Computed values

[PBEsol] Zn2Ba [Imma, #74]: incompressibility = 34 GPa
[revTPSS] RuBiO3 [Pm-3m, #221]: net spin moment = 0.20 μ_B/atom
[r2SCAN] BiSnInAg3 [R3, #146], shear strain of +1.5% between the [0001] and [1-100] directions: density of states within about 0.2 eV of the Fermi energy = 0.346 states/eV per atom
[PBEsol] Ga2NSb [P3m1, #156], shear strain of +1.5% between the [1-100] and [0001] directions: τ = 0.141 GPa
[MACE-MPA-0 (machine-learned potential)] Y5BSe4 [I4/m, #87]: E_form = -1.56 eV per atom
[PBEsol] CrCo2 [Cm], at 12 GPa: cell volume per atom = 9.9 Å3/atom
[HSE06] MoTaN2 [Pmma, #51]: cell volume per atom = 10.2 Å3/atom
[HSE06] PdBaSe2O6 [C2/c, #15]: E_form = -1.37 eV per atom
[r2SCAN] WSc6O12 [R-3, #148], (0001) plane strained biaxially by +2.4% (remark: doubtful): hole eff. mass (directional harmonic avg.) = 1.064 m_0
[PBEsol] ordered Mg0.25Cd0.25Zn0.25Hg0.25Se [Pmm2, #25]: cell length a = 4.193 angstrom, length of lattice vector b = 4.204 angstrom, unit-cell parameter c = 11.94 angstrom, volumetric mass density = 5.671 g/cm3, average distance from each atom to its closest neighbor = 2.553 angstrom
[TASK] BiBa2SbO6 [Cm, #8]: median optical transition energy = 7.548 eV
[HSE06] Magnéli phase V8O15, +2.25% axial strain along [010] at fixed cross-section (remark: doubtful): theoretical energy band gap = 0.73 eV
[PBEsol] W [Pm-3n], +2% uniaxial strain along [111]: elastic strain energy = 5.451 meV/atom, uniaxial stress σ (positive in tension) = 5.676 GPa
[SCAN+rVV10] AlLaSe2 [Cm, #8], P = 6 GPa: cell volume per atom = 22.8 Å3/atom
[HSE06] CdN4H8Cl2 [C2/m, #12]: theoretical energy band gap = 5.81 eV
[PBEsol] Cr7V [I4/mmm, #139], P = 6 GPa: incompressibility = 297 GPa
[r2SCAN] HfTiCN [P4/mmm, #123]: lowest ω_opt(Γ) (< 0 if imaginary) = 224.7 cm⁻¹
[OFR2] Al4Co3Fe [P4/mmm, #123] (remark: doubtful: it includes the strain energy of another functional's geometry): E_form = -0.54 eV per atom
[PET-MAD-S 1.6 (machine-learned potential)] Zn2Pd6B [Fm-3m]: incompressibility = 149 GPa
[LDA] Cd4SSe2Te [P-4m2]: theoretical energy band gap = 0.25 eV
[LDA] AlRbP [C2/m, #12]: theoretical energy band gap = 0.53 eV
[PET-OMat-S (machine-learned potential)] Mo6AlNb [P4/mmm, #123], (001) plane strained biaxially by +4.5%: cell volume per atom = 16.7 Å3/atom
[HSEsol] ZrLa [Pm-3m, #221]: theoretical energy band gap = 0.00 eV
[HSE12s+SOC] In6Pd [P4/mmm, #123]: cell volume per atom = 24.7 Å3/atom
[PBEsol] ordered Hf2.5Zr0.5Se4 [P1, #1], under uniaxial strain of +1% in the [001] direction: theoretical energy band gap = 0.00 eV
[CHGNet 0.3.0+D3(BJ) (machine-learned potential)] VGaO4 [C2/m, #12] (remark: without LO-TO splitting): ω_max(Γ) = 919 cm⁻¹
[PET-OMat-S (machine-learned potential)] ordered MgS0.5Te0.5 [Pmc21, #26]: VRH shear modulus G = 15.06 GPa, modulus of elasticity (Hill average) = 40.43 GPa, Poisson's ratio (Voigt–Reuss–Hill average) = 0.343, longitudinal sound speed in the polycrystalline material = 4.532 km/s, polycrystalline transverse sound velocity = 2.217 km/s, elastic-constant Debye temperature T_D = 243.5 K
[LDA] ZrHf2GeO8 [Cmmm, #65]: theoretical E_g (direct) = 2.202 eV
[SevenNet-0 (machine-learned potential)] Al2B6N5P3 [P3m1, #156]: incompressibility = 222 GPa
[PBEsol] Pt2NdSi2 [I4/mmm, #139]: E_form = -1.04 eV per atom
[PET-MAD-S 1.6 (machine-learned potential)] Ag5MgSr [I-4m2, #119]: incompressibility = 60 GPa
[PBEsol] SnCo2Ni5 [I4/mmm, #139], P = 5 GPa: density of states within about 0.2 eV of the Fermi energy = 0.997 states/eV per atom, spin polarization near E_F = -50.06 %, largest local spin magnetic moment μ_spin = 1.679 Bohr magnetons